DFT results

At the r2SCAN level, the 11 O atoms (those within 4 Å of the defect) at an O vacancy (charge 0; the missing O was bonded to 2 In, 1 Ga and 1 Zn; nearest metals Zn at 1.5 Å, Ga at 1.6 Å, In at 2.7 Å, In at 2.7 Å and Zn at 3.2 Å) in amorphous In-Ga-Zn oxide (In:Ga:Zn = 2:1:2) (remark: not checked against measurements; a learned potential made the glass) shows an average initial-state O 1s BE shift vs. the same atoms in the defect-free cell of 0.00 eV. According to r2SCAN, the 12 O atoms (those within 4 Å of the defect) at interstitial H (charge -1; as H on metal; nearest metals Zn at 1.6 Å, In at 1.9 Å, Ga at 2.8 Å, In at 2.9 Å and Ga at 3.0 Å) in amorphous In-Ga-Zn-O (In:Ga:Zn = 4:1:1) (remark: not checked against measurements; a learned potential made the glass; usually not the lowest form at this charge; includes a lasting rearrangement of the glass; without the cell's charged background, about 0.2 eV higher per unit of positive charge) has an average initial-state O 1s BE shift vs. the same atoms in the defect-free cell of -0.04 eV. At the r2SCAN level, the 20 non-hydroxyl O atoms (those within 4 Å of the defect) at an O vacancy holding two H (charge +2; as one H on metal and a hydroxyl; the missing O was bonded to 3 Ga; nearest metals Ga at 1.8 Å, Ga at 1.8 Å, Ga at 2.5 Å, Ga at 3.3 Å and Ga at 3.4 Å) in amorphous oxide of Ga and Zn in the atomic ratio 5:1 (remark: not checked against measurements; a learned potential made the glass; without the cell's charged background, about 0.2 eV higher per unit of positive charge) shows an average initial-state O 1s BE shift vs. the same atoms in the defect-free cell of 0.26 eV. According to r2SCAN, the 14 O atoms (those within 4 Å of the defect) at an O vacancy (charge 0; the missing O was bonded to 2 Ga and 1 Zn; nearest metals Ga at 1.4 Å, Zn at 1.7 Å, Ga at 1.8 Å, Zn at 3.3 Å and Ga at 3.5 Å) in amorphous Ga-Zn oxide (Ga:Zn = 2:1) (remark: not checked against measurements; a learned potential made the glass) has an average initial-state O 1s BE shift vs. the same atoms in the defect-free cell of 0.01 eV. At the r2SCAN level, the 17 O atoms (those within 4 Å of the defect) at an O vacancy holding two H (charge 0; as two H on metals; the missing O was bonded to 1 In and 2 Ga; nearest metals Ga at 2.0 Å, Ga at 2.2 Å, In at 2.3 Å, Ga at 2.8 Å and Ga at 3.5 Å) in amorphous In-Ga oxide (In:Ga = 1:2) (remark: not checked against measurements; a learned potential made the glass) shows an average initial-state O 1s BE shift vs. the same atoms in the defect-free cell of 0.00 eV. At the r2SCAN level, the 11 O atoms (those within 4 Å of the defect) at interstitial H (charge -1; as H on metal; nearest metals Ga at 1.7 Å, Zn at 1.7 Å, Ga at 2.4 Å, In at 2.9 Å and In at 2.9 Å) in amorphous In-Ga-Zn-O (In:Ga:Zn = 3:2:1) (remark: not checked against measurements; a learned potential made the glass; usually not the lowest form at this charge; without the cell's charged background, about 0.2 eV higher per unit of positive charge) shows an average initial-state O 1s BE shift vs. the same atoms in the defect-free cell of -0.16 eV. According to r2SCAN, the 12 non-hydroxyl O atoms (those within 4 Å of the defect) at interstitial H (charge +1; as a hydroxyl; nearest metals Ga at 2.4 Å, Zn at 2.4 Å, Ga at 3.0 Å, Zn at 3.1 Å and Zn at 3.5 Å) in amorphous oxide of Ga and Zn in the atomic ratio 1:1 (remark: not checked against measurements; a learned potential made the glass; without the cell's charged background, about 0.2 eV higher per unit of positive charge) has an average initial-state O 1s BE shift vs. the same atoms in the defect-free cell of 0.05 eV. At the r2SCAN level, the 12 O atoms (those within 4 Å of the defect) at an O vacancy (charge +2; the missing O was bonded to 3 In and 1 Zn; nearest metals In at 2.2 Å, Zn at 2.2 Å, In at 2.5 Å, In at 2.5 Å and Zn at 3.2 Å) in amorphous oxide of In and Zn in the atomic ratio 1:2 (remark: not checked against measurements; a learned potential made the glass; includes a lasting rearrangement of the glass; without the cell's charged background, about 0.2 eV higher per unit of positive charge) shows an average initial-state O 1s BE shift vs. the same atoms in the defect-free cell of 0.28 eV. At the r2SCAN level, the 15 O atoms (those within 4 Å of the defect) at an O vacancy holding one H (charge -1; as H on metal; the missing O was bonded to 1 In, 1 Ga and 1 Zn; nearest metals Ga at 1.7 Å, Zn at 1.7 Å, In at 2.4 Å, Ga at 2.6 Å and In at 2.9 Å) in amorphous InGaZnO4 (remark: not checked against measurements; a learned potential made the glass; it may ionize in a larger cell; metals trap two of the electrons, and in HSE06 such forms are almost never as stable as charge +1; without the cell's charged background, about 0.2 eV higher per unit of positive charge) shows an average initial-state O 1s BE shift vs. the same atoms in the defect-free cell of -0.19 eV. According to PBEsol on HSE06 geometries, the model's 72 O atoms bonded to two Si in the amorphous SiO2 in a stack of SiO2 on 3C-SiC(001) (remark: atoms' shifts narrowly missed their lab check; one small model of the interface) has a mean initial-state O 1s binding energy shift relative to the average in the amorphous SiO₂ interior of -0.01 eV, a lowest initial-state shift ΔE_B of the O 1s level relative to its mean in the interior of the amorphous SiO₂ of -0.29 eV and an upper end of the range of initial-state O 1s binding-energy shifts from the average line inside the a-SiO₂ of 0.41 eV. At the r2SCAN level, the 11 O atoms (those within 4 Å of the defect) at an O vacancy (charge +2; the missing O was bonded to 4 In; nearest metals In at 2.2 Å, In at 2.3 Å, In at 2.4 Å, In at 2.8 Å and Zn at 3.2 Å) in amorphous In-Zn oxide (In:Zn = 1:1) (remark: not checked against measurements; a learned potential made the glass; without the cell's charged background, about 0.2 eV higher per unit of positive charge) shows an average initial-state O 1s BE shift vs. the same atoms in the defect-free cell of 0.18 eV. At the r2SCAN level, the 14 non-hydroxyl O atoms (those within 4 Å of the defect) at interstitial H (charge -1; as a hydroxyl; nearest metals Ga at 2.4 Å, Ga at 2.5 Å, Ga at 2.5 Å, Ga at 2.7 Å and Ga at 2.8 Å) in amorphous oxide of In and Ga in the atomic ratio 1:5 (remark: not checked against measurements; a learned potential made the glass; metals trap two of the electrons, and in HSE06 such forms are almost never as stable as charge +1; without the cell's charged background, about 0.2 eV higher per unit of positive charge) shows an average initial-state O 1s BE shift vs. the same atoms in the defect-free cell of -0.03 eV. According to r2SCAN, the 14 O atoms (those within 4 Å of the defect) at an O vacancy holding one H (charge -1; as H on metal; the missing O was bonded to 1 In, 2 Ga and 1 Zn; nearest metals Zn at 1.6 Å, Ga at 2.0 Å, Ga at 2.1 Å, In at 2.5 Å and Ga at 2.9 Å) in amorphous In-Ga-Zn-O (In:Ga:Zn = 2:3:1) (remark: not checked against measurements; a learned potential made the glass; it may ionize in a larger cell; metals trap two of the electrons, and in HSE06 such forms are almost never as stable as charge +1; without the cell's charged background, about 0.2 eV higher per unit of positive charge) has an average initial-state O 1s BE shift vs. the same atoms in the defect-free cell of -0.06 eV.